First-principles data

r²SCAN+rVV10 gives a substitutional Cr atom (CrSi) in BC8 Si (1 in 64) a substitution energy E_sub of 1.49 eV.
r2SCAN meta-GGA gives Sn on the Ga site (SnGa) (site 1 of 2) in Ga4ZnGeN6 (Cm, No. 8) (1 in 12) a substitution energy E_sub of 3.16 eV.